Relaxed structures from a DFT study of interstitial Be at the perfect 60° dislocation in Si (Fd-3m)

They can include metastable forms and reference structures, such as a clean host or a free molecule. Learned potentials proposed many of the starting structures, and made any amorphous part.

The defect in the dipole's cell (BeSi576, charge +1, net moment 1 μB), relaxed in r2SCAN:
577
Lattice="18.2425 -18.9558 -1.0481 21.6862 18.9558 0.6063 0 0 15.3992" pbc="T T T"
Si 23.817 -0.424 -0.16
Si 17.63 -2.763 -0.057
Si 25.956 0.409 -0.139
Si 19.816 -16.198 0.006
Si 22.103 -15.402 0.02
Si 15.479 -3.598 0.007
Si 22.104 -3.57 -0.022
Si 24.313 -2.758 0.005
Si 15.465 -15.432 0.056
Si 15.628 -13.082 0.126
Si 22.269 -13.034 0.07
Si 17.835 -12.251 0.083
Si 24.544 -12.274 0.113
Si 17.885 -9.892 0.103
Si 24.591 -9.88 0.112
Si 20.097 -9.089 0.082
Si 13.499 -6.834 0.141
Si 20.045 -6.727 0.053
Si 26.843 -6.661 0.136
Si 15.641 -5.951 0.085
Si 22.257 -5.934 0.056
Si 11.299 -3.181 0.141
Si 13.537 -9.152 0.168
Si 26.849 -9.084 0.175
Si 29.101 -5.786 0.213
Si 29.109 -3.343 0.183
Si 11.337 -9.884 0.332
Si 10.894 -0.932 0.33
Si 31.541 -2.643 0.364
Si 9.127 -6.146 0.474
Si 38.788 -0.423 0.513
Si 32.237 -0.334 0.473
Si 34.505 0.396 0.525
Si 6.913 -6.789 0.592
Si 9.144 -3.86 0.582
Si 34.927 2.735 0.714
Si 4.99 -2.744 0.751
Si 30.782 3.833 0.883
Si 33.018 6.766 0.868
Si 5.434 -0.409 0.966
Si 7.71 0.31 1.037
Si 1.139 0.416 0.97
Si 30.804 6.12 0.982
Si 8.399 2.619 1.133
Si 28.597 9.859 1.122
Si 29.055 0.873 1.215
Si 28.629 3.128 1.262
Si 10.842 3.287 1.343
Si 10.84 5.74 1.299
Si 26.451 6.774 1.275
Si 13.087 9.054 1.322
Si 26.407 9.105 1.272
Si 24.3 13.074 1.341
Si 17.676 5.91 1.43
Si 24.298 5.924 1.372
Si 13.093 6.629 1.363
Si 19.886 6.709 1.423
Si 19.835 9.072 1.395
Si 15.342 9.858 1.376
Si 22.046 9.876 1.363
Si 22.096 12.237 1.387
Si 15.391 12.253 1.378
Si 17.663 13.02 1.412
Si 24.457 15.425 1.414
Si 15.626 2.723 1.496
Si 22.307 2.739 1.534
Si 17.834 3.545 1.512
Si 24.457 3.571 1.457
Si 17.831 15.389 1.465
Si 20.115 16.19 1.472
Si 13.979 -0.459 1.675
Si 20.536 -0.419 1.737
Si 16.119 0.386 1.667
Si 22.711 0.398 1.748
Si 27.181 -0.315 1.809
Si 18.746 -15.399 1.941
Si 18.756 -3.572 1.885
Si 14.379 -2.809 1.927
Si 20.94 -2.766 1.879
Si 16.506 -16.236 1.962
Si 18.922 -13.039 1.998
Si 21.162 -12.24 1.995
Si 21.215 -9.873 2.007
Si 16.793 -9.099 2.034
Si 23.454 -9.086 2.027
Si 16.736 -6.746 2.011
Si 23.418 -6.707 1.993
Si 18.921 -5.931 1.97
Si 25.653 -5.895 2.036
Si 12.366 -3.907 2.045
Si 25.544 -3.512 1.962
Si 27.786 -2.628 2.03
Si 14.572 -12.262 2.061
Si 14.608 -9.925 2.09
Si 27.973 -9.928 2.119
Si 12.436 -6.19 2.118
Si 30.234 -6.637 2.157
Si 10.236 -9.163 2.295
Si 32.52 -5.886 2.253
Si 32.642 -3.499 2.295
Si 31.18 0.701 2.3
Si 10.23 -6.862 2.36
Si 34.987 -2.763 2.352
Si 35.493 -0.43 2.449
Si 5.866 -5.965 2.539
Si 8.127 -2.952 2.542
Si 37.763 0.382 2.459
Si 5.94 -3.637 2.641
Si 33.95 3.615 2.664
Si 10.848 -0.898 2.775
Si 31.747 2.935 2.752
Si 34.052 5.945 2.765
Si 2.185 -0.392 2.894
Si 4.475 0.408 2.933
Si 8.569 -0.67 2.956
Si 4.95 2.744 2.992
Si 29.714 6.828 2.955
Si 29.698 9.131 3.021
Si 7.298 3.464 3.059
Si 7.417 5.854 3.095
Si 27.548 6.046 3.204
Si 9.707 6.593 3.201
Si 11.964 9.89 3.233
Si 25.315 9.921 3.192
Si 25.349 12.252 3.24
Si 12.151 2.622 3.323
Si 27.637 3.722 3.306
Si 14.286 5.873 3.308
Si 16.519 6.689 3.342
Si 23.19 6.726 3.294
Si 16.481 9.069 3.309
Si 23.138 9.081 3.277
Si 18.718 9.86 3.319
Si 18.772 12.228 3.332
Si 21.011 13.032 3.321
Si 25.554 2.791 3.405
Si 14.399 3.491 3.385
Si 21.174 3.557 3.438
Si 21.007 5.915 3.351
Si 21.189 15.392 3.384
Si 23.43 16.228 3.364
Si 12.693 0.304 3.504
Si 18.993 2.745 3.46
Si 17.224 -0.426 3.636
Si 19.387 0.399 3.632
Si 23.919 -0.398 3.7
Si 26.081 0.486 3.722
Si 22.109 -3.559 3.825
Si 17.637 -2.768 3.801
Si 19.816 -16.195 3.854
Si 15.459 -15.431 3.899
Si 22.1 -15.394 3.868
Si 22.268 -13.029 3.919
Si 17.837 -12.252 3.932
Si 20.099 -9.086 3.93
Si 20.049 -6.722 3.9
Si 15.641 -5.957 3.941
Si 22.263 -5.926 3.904
Si 15.49 -3.602 3.853
Si 11.224 -2.999 3.854
Si 24.325 -2.745 3.853
Si 15.626 -13.077 3.967
Si 24.542 -12.269 3.96
Si 17.886 -9.891 3.952
Si 24.591 -9.877 3.961
Si 13.544 -9.181 4.049
Si 26.848 -9.082 4.023
Si 13.513 -6.871 4.046
Si 26.839 -6.658 3.983
Si 29.09 -5.772 4.048
Si 29.082 -3.322 4.006
Si 11.337 -9.902 4.188
Si 31.504 -2.646 4.204
Si 32.05 -0.308 4.242
Si 9.138 -6.095 4.312
Si 34.396 0.409 4.342
Si 6.924 -6.753 4.435
Si 9.138 -3.797 4.408
Si 38.803 -0.431 4.366
Si 5.016 -2.746 4.613
Si 34.914 2.735 4.558
Si 33.015 6.746 4.726
Si 1.131 0.42 4.815
Si 30.803 3.79 4.758
Si 30.8 6.088 4.843
Si 5.535 -0.421 4.854
Si 7.88 0.289 4.973
Si 8.432 2.625 4.993
Si 28.6 9.895 4.968
Si 26.418 6.863 5.089
Si 26.394 9.174 5.104
Si 10.858 3.295 5.202
Si 10.847 5.744 5.154
Si 24.291 5.951 5.219
Si 13.098 6.63 5.215
Si 13.09 9.053 5.174
Si 19.835 9.075 5.242
Si 15.345 9.855 5.227
Si 22.045 9.885 5.207
Si 15.395 12.247 5.229
Si 22.097 12.244 5.235
Si 24.306 13.071 5.185
Si 15.614 2.723 5.345
Si 28.71 2.998 5.282
Si 24.439 3.597 5.307
Si 17.672 5.907 5.28
Si 19.883 6.71 5.27
Si 17.667 13.014 5.262
Si 17.836 15.379 5.314
Si 24.473 15.424 5.268
Si 20.117 16.184 5.321
Si 22.297 2.755 5.378
Si 17.829 3.54 5.365
Si 13.847 -0.503 5.5
Si 16.014 0.376 5.503
Si 20.552 -0.415 5.569
Si 22.714 0.413 5.563
Si 18.763 -3.572 5.739
Si 20.947 -2.762 5.729
Si 27.24 -0.322 5.727
Si 16.506 -16.233 5.806
Si 18.748 -15.401 5.79
Si 18.922 -13.04 5.849
Si 21.163 -12.24 5.847
Si 23.417 -6.705 5.844
Si 18.931 -5.93 5.821
Si 12.294 -3.736 5.809
Si 25.543 -3.509 5.812
Si 14.382 -2.811 5.765
Si 14.593 -12.274 5.917
Si 21.215 -9.872 5.858
Si 16.801 -9.095 5.885
Si 23.455 -9.086 5.877
Si 16.747 -6.74 5.862
Si 12.389 -6.061 5.935
Si 25.653 -5.893 5.887
Si 27.793 -2.642 5.887
Si 14.629 -9.948 5.95
Si 27.974 -9.92 5.968
Si 30.231 -6.619 5.997
Si 10.241 -9.14 6.135
Si 32.52 -5.878 6.096
Si 32.644 -3.487 6.131
Si 10.223 -6.838 6.2
Si 34.988 -2.76 6.191
Si 35.462 -0.423 6.254
Si 37.75 0.385 6.288
Si 31.352 0.661 6.26
Si 5.883 -5.95 6.395
Si 8.189 -2.947 6.416
Si 29.068 0.924 6.416
Si 5.984 -3.621 6.505
Si 33.997 3.627 6.532
Si 31.807 2.943 6.627
Si 34.071 5.953 6.621
Si 2.168 -0.393 6.724
Si 4.438 0.417 6.743
Si 4.948 2.749 6.833
Si 29.707 6.857 6.792
Si 8.771 -0.723 6.914
Si 7.297 3.479 6.9
Si 7.416 5.865 6.94
Si 29.701 9.158 6.862
Si 27.498 6.195 7.018
Si 9.707 6.602 7.05
Si 25.312 9.944 7.046
Si 27.546 3.91 7.088
Si 23.184 6.752 7.139
Si 23.135 9.103 7.126
Si 11.963 9.901 7.079
Si 25.357 12.273 7.094
Si 12.153 2.592 7.182
Si 25.544 2.805 7.237
Si 14.395 3.481 7.24
Si 14.284 5.865 7.161
Si 21.007 5.925 7.2
Si 16.517 6.685 7.194
Si 16.481 9.064 7.159
Si 18.718 9.857 7.169
Si 18.772 12.225 7.183
Si 21.01 13.027 7.172
Si 21.183 15.387 7.233
Si 23.419 16.225 7.205
Si 18.998 2.75 7.312
Si 21.18 3.567 7.291
Si 12.756 0.279 7.428
Si 17.225 -0.418 7.453
Si 23.822 -0.401 7.535
Si 19.402 0.403 7.463
Si 25.953 0.462 7.546
Si 17.631 -2.76 7.644
Si 19.819 -16.2 7.705
Si 22.105 -15.402 7.719
Si 15.481 -3.596 7.708
Si 22.11 -3.558 7.677
Si 24.32 -2.737 7.702
Si 15.485 -15.432 7.759
Si 15.635 -13.08 7.828
Si 22.271 -13.033 7.77
Si 24.546 -12.271 7.813
Si 17.841 -12.248 7.785
Si 17.889 -9.889 7.804
Si 24.593 -9.875 7.812
Si 20.101 -9.084 7.782
Si 13.501 -6.83 7.841
Si 20.05 -6.72 7.754
Si 26.845 -6.649 7.833
Si 15.643 -5.949 7.786
Si 22.263 -5.924 7.756
Si 11.302 -3.175 7.841
Si 13.54 -9.149 7.869
Si 26.85 -9.077 7.874
Si 29.099 -5.765 7.901
Si 29.107 -3.308 7.86
Si 11.339 -9.876 8.032
Si 10.894 -0.928 8.03
Si 31.544 -2.645 8.06
Si 9.131 -6.135 8.175
Si 38.794 -0.426 8.211
Si 32.227 -0.337 8.161
Si 34.503 0.396 8.221
Si 6.915 -6.771 8.292
Si 9.146 -3.851 8.283
Si 4.991 -2.744 8.45
Si 34.954 2.731 8.418
Si 30.815 3.847 8.6
Si 33.025 6.772 8.568
Si 5.434 -0.409 8.665
Si 7.71 0.31 8.736
Si 1.145 0.412 8.669
Si 30.805 6.138 8.68
Si 8.399 2.619 8.832
Si 28.597 9.881 8.822
Si 29.068 0.946 8.917
Si 26.391 6.893 8.948
Si 10.842 3.287 9.043
Si 28.624 3.256 9.014
Si 10.841 5.74 8.998
Si 13.088 9.055 9.02
Si 26.382 9.198 8.969
Si 24.3 13.075 9.037
Si 24.453 3.627 9.142
Si 17.675 5.912 9.13
Si 24.273 5.972 9.065
Si 13.094 6.63 9.062
Si 19.884 6.714 9.122
Si 19.835 9.076 9.094
Si 15.344 9.857 9.075
Si 22.044 9.884 9.063
Si 22.095 12.243 9.087
Si 15.393 12.252 9.076
Si 17.666 13.018 9.111
Si 24.457 15.424 9.111
Si 15.624 2.724 9.197
Si 22.31 2.768 9.234
Si 17.831 3.547 9.214
Si 17.834 15.386 9.163
Si 20.119 16.187 9.172
Si 13.979 -0.457 9.377
Si 20.547 -0.405 9.44
Si 16.117 0.388 9.368
Si 22.721 0.432 9.439
Si 27.19 -0.311 9.491
Si 18.755 -15.398 9.642
Si 18.763 -3.563 9.586
Si 14.38 -2.806 9.627
Si 20.949 -2.753 9.579
Si 16.518 -16.237 9.666
Si 18.927 -13.037 9.699
Si 21.167 -12.235 9.696
Si 21.22 -9.867 9.707
Si 16.796 -9.094 9.734
Si 23.46 -9.077 9.727
Si 16.74 -6.741 9.712
Si 23.425 -6.694 9.692
Si 18.926 -5.924 9.67
Si 25.662 -5.879 9.736
Si 12.368 -3.902 9.745
Si 25.555 -3.487 9.661
Si 27.813 -2.624 9.739
Si 14.577 -12.258 9.761
Si 14.611 -9.922 9.79
Si 27.974 -9.926 9.816
Si 30.233 -6.628 9.847
Si 12.44 -6.183 9.819
Si 10.245 -9.147 9.995
Si 32.522 -5.887 9.95
Si 32.645 -3.501 9.993
Si 34.99 -2.765 10.049
Si 31.2 0.714 9.994
Si 10.235 -6.849 10.061
Si 35.499 -0.433 10.141
Si 5.865 -5.958 10.244
Si 8.126 -2.949 10.244
Si 37.769 0.381 10.154
Si 5.939 -3.632 10.343
Si 33.977 3.62 10.359
Si 10.847 -0.896 10.476
Si 31.779 2.937 10.456
Si 34.056 5.948 10.464
Si 2.188 -0.396 10.595
Si 4.477 0.406 10.634
Si 8.569 -0.667 10.657
Si 4.95 2.743 10.692
Si 29.738 6.866 10.655
Si 29.705 9.165 10.723
Be 27.786 1.824 10.787
Si 7.298 3.464 10.759
Si 7.418 5.855 10.794
Si 27.515 6.274 10.873
Si 9.708 6.595 10.9
Si 11.964 9.895 10.927
Si 25.301 9.949 10.912
Si 12.15 2.623 11.023
Si 27.595 3.997 11.029
Si 14.286 5.874 11.008
Si 16.52 6.69 11.044
Si 23.181 6.739 11.002
Si 16.482 9.07 11.009
Si 23.131 9.092 10.983
Si 18.719 9.86 11.021
Si 18.773 12.228 11.033
Si 25.342 12.273 10.95
Si 21.013 13.03 11.025
Si 25.564 2.844 11.064
Si 14.397 3.492 11.086
Si 21.172 3.566 11.14
Si 21 5.923 11.053
Si 21.19 15.391 11.086
Si 23.433 16.223 11.066
Si 12.692 0.305 11.204
Si 18.992 2.749 11.161
Si 17.224 -0.425 11.336
Si 19.388 0.403 11.332
Si 23.929 -0.355 11.393
Si 22.127 -3.534 11.526
Si 17.637 -2.768 11.5
Si 26.15 0.435 11.51
Si 19.818 -16.196 11.557
Si 15.464 -15.43 11.598
Si 22.101 -15.395 11.568
Si 22.269 -13.029 11.618
Si 17.839 -12.248 11.631
Si 20.104 -9.078 11.63
Si 20.058 -6.71 11.599
Si 15.638 -5.961 11.641
Si 22.274 -5.909 11.603
Si 15.489 -3.605 11.553
Si 11.223 -2.997 11.555
Si 24.353 -2.717 11.56
Si 15.628 -13.075 11.666
Si 24.543 -12.269 11.659
Si 17.89 -9.886 11.652
Si 24.592 -9.876 11.659
Si 13.534 -9.192 11.748
Si 26.849 -9.082 11.721
Si 13.508 -6.879 11.746
Si 26.841 -6.657 11.682
Si 29.095 -5.779 11.747
Si 29.097 -3.331 11.72
Si 11.325 -9.921 11.886
Si 31.514 -2.651 11.903
Si 32.065 -0.315 11.935
Si 9.138 -6.092 12.014
Si 34.407 0.409 12.031
Si 6.923 -6.748 12.138
Si 9.137 -3.795 12.109
Si 38.803 -0.431 12.066
Si 5.015 -2.745 12.317
Si 34.922 2.735 12.258
Si 30.734 3.731 12.422
Si 32.991 6.72 12.421
Si 1.131 0.419 12.514
Si 30.773 6.04 12.539
Si 5.534 -0.421 12.556
Si 7.879 0.289 12.675
Si 8.432 2.625 12.693
Si 28.599 9.9 12.675
Si 28.672 2.757 12.82
Si 26.404 6.89 12.833
Si 26.387 9.198 12.822
Si 10.857 3.295 12.901
Si 10.847 5.745 12.853
Si 24.293 5.939 12.912
Si 13.097 6.632 12.913
Si 13.089 9.056 12.871
Si 19.834 9.074 12.947
Si 15.344 9.856 12.927
Si 22.045 9.881 12.919
Si 15.394 12.248 12.929
Si 22.097 12.242 12.942
Si 24.306 13.07 12.903
Si 15.613 2.722 13.044
Si 24.461 3.579 13.02
Si 17.672 5.908 12.982
Si 19.883 6.709 12.978
Si 17.666 13.014 12.963
Si 17.836 15.379 13.015
Si 24.472 15.423 12.977
Si 20.117 16.184 13.021
Si 22.305 2.757 13.07
Si 17.827 3.54 13.065
Si 13.845 -0.505 13.198
Si 16.012 0.375 13.202
Si 20.558 -0.414 13.264
Si 22.722 0.419 13.273
Si 18.765 -3.571 13.437
Si 20.949 -2.76 13.429
Si 16.501 -16.233 13.509
Si 18.745 -15.401 13.49
Si 18.92 -13.041 13.548
Si 21.161 -12.242 13.546
Si 23.413 -6.713 13.543
Si 18.932 -5.929 13.52
Si 12.292 -3.741 13.508
Si 25.541 -3.531 13.52
Si 14.379 -2.814 13.464
Si 27.263 -0.428 13.487
Si 14.585 -12.277 13.614
Si 14.625 -9.951 13.649
Si 21.213 -9.875 13.556
Si 16.798 -9.096 13.583
Si 23.452 -9.091 13.576
Si 16.747 -6.741 13.561
Si 12.385 -6.068 13.634
Si 25.648 -5.91 13.588
Si 27.802 -2.715 13.616
Si 27.974 -9.922 13.667
Si 30.232 -6.624 13.701
Si 10.234 -9.155 13.834
Si 32.519 -5.877 13.797
Si 32.645 -3.486 13.836
Si 10.219 -6.849 13.898
Si 34.988 -2.758 13.892
Si 35.46 -0.421 13.954
Si 37.747 0.386 13.985
Si 31.381 0.641 13.95
Si 5.882 -5.953 14.101
Si 8.188 -2.949 14.118
Si 5.983 -3.624 14.208
Si 29.113 0.764 14.205
Si 33.968 3.623 14.217
Si 31.773 2.937 14.311
Si 34.062 5.948 14.317
Si 2.165 -0.391 14.427
Si 4.436 0.418 14.444
Si 4.948 2.749 14.534
Si 29.702 6.827 14.49
Si 8.771 -0.725 14.615
Si 7.297 3.479 14.6
Si 7.416 5.865 14.639
Si 29.696 9.132 14.559
Si 27.582 3.776 14.691
Si 27.517 6.084 14.693
Si 9.707 6.601 14.749
Si 23.142 9.082 14.831
Si 11.964 9.898 14.778
Si 25.32 9.924 14.779
Si 25.36 12.259 14.809
Si 12.152 2.59 14.882
Si 25.551 2.751 14.941
Si 14.394 3.481 14.939
Si 14.282 5.866 14.86
Si 21.012 5.916 14.904
Si 16.515 6.685 14.895
Si 23.198 6.725 14.85
Si 16.479 9.065 14.86
Si 18.716 9.857 14.872
Si 18.77 12.225 14.885
Si 21.008 13.028 14.876
Si 21.181 15.388 14.935
Si 23.417 16.227 14.91
Si 19.001 2.746 15.008
Si 21.186 3.557 14.992
Si 17.225 -0.421 15.149
Si 12.755 0.277 15.127
Si 19.402 0.4 15.16
